[transition-state theory on HSE06-D3(BJ)//r2SCAN+rVV10] low-temperature quartz SiO2(0001) with 9.7 F per nm², etch step (*O)SiF3 + F(g) → *O• + SiF4(g) (F• breaking the last Si-O back bond, from the Si side; once the site has reacted with 1 HF), 1.44 nm² slab cell (remark: this method missed its lab check on barriers; semilocal DFT tends to lower or remove radicals' barriers): log10 of the rate in s⁻¹ at which a free site reacts over the barrier with the gas at 1 Torr, 25 °C = -3.4, log10 of the rate in s⁻¹ at which a free site reacts over the barrier with the gas at 1 Torr, 250 °C = -0.3, log10 of the rate in s⁻¹ at which a free site reacts over the barrier with the gas at 1 Torr, 600 °C = 1.5
[transition-state theory on rev-vdW-DF2//r2SCAN+rVV10] Ge(111), with one F on each top Ge atom, etch step Br2(g) → Br (on a further Ge) + Br (on a further Ge), with the surface's Ge-Ge and Ge-Ge parted, and Ge-F formed, and Ge-F parted (the first reaction of Br2 near the Ge-Ge back bond of (*Ge)GeF3; once the site has reacted with 2 F2), 1.25 nm² cell (remark: r2SCAN+rVV10 missed its lab check on barriers; an adsorbed atom starts beneath the surface; another bond may react more easily): log10 of the rate in s⁻¹ at which a free site reacts over the barrier with the gas at 1 Torr, 25 °C = -7.3, log10 of the rate in s⁻¹ at which a free site reacts over the barrier with the gas at 1 Torr, 250 °C = -3.3, log10 of the rate in s⁻¹ at which a free site reacts over the barrier with the gas at 1 Torr, 600 °C = -1.0, base-10 logarithm of the forward rate constant in s⁻¹ at 25 °C, with the adsorbed state as the initial state = -0.2, base-10 logarithm of the forward rate constant in s⁻¹ at 250 °C, with the adsorbed state as the initial state = 5.2, base-10 logarithm of the forward rate constant in s⁻¹ at 600 °C, with the adsorbed state as the initial state = 8.1